Calculated properties

- amorphous SiO₂ with 4.1 OH/nm², reaction O-[C3H9Si]* + MoO2Br2 → O-MoO2Br* + [C3H9Si]Br at a full inhibitor layer of (dimethylamino)trimethylsilane (bound by SiMe3(NMe2) + H* → SiC3H9* + C2H7N; 2.8 per nm²), less one molecule per cell,, in-plane cell area 1.45 nm², pressure of the gas 10 Pa: transition-state theory on HSE06-D3(BJ)//r2SCAN+rVV10 (remark: not checked against measurements; one patch of a glass that a learned potential made; the slab has a lower form; with estimated vibrations) lg(k/s⁻¹) for the reaction starting from the adsorbed state, 400 °C 0.0